DFT results

[MS2] PtRu intermetallic (No. 166): DOS within ~0.2 eV of EF = 1.371 states/eV per atom, Fermi velocity averaged over the Fermi surface = 4.346 10⁵ m/s
[MS2] Y3PbC (yttrium lead carbide) (No. 221), (110) biaxial strain, ε∥ = +1.6%, ε⊥ = 0: DOS within ~0.2 eV of EF = 0.492 states/eV per atom
[HSE06] Ca3Mg3In2Ga intermetallic (No. 189) (remark: doubtful): DOS within ~0.2 eV of EF = 0.436 states/eV per atom
[r2SCAN] ScPd2Sb (scandium palladium antimonide) (No. 225): DOS within ~0.2 eV of EF = 0.307 states/eV per atom, Fermi velocity averaged over the Fermi surface = 4.856 10⁵ m/s